DFT results

At the PW91 level, CaF2-type platinum dialuminide shows a density of states within about 0.2 eV of the Fermi level of 0.393 states/eV per atom and a mean Fermi velocity of 9.919 10⁵ m/s.
At the LDA level, the (110) surface of TiSnS4 (space group Imma, orthorhombic) (5.0 Å thick) shows a calculated band gap of 0.7 eV.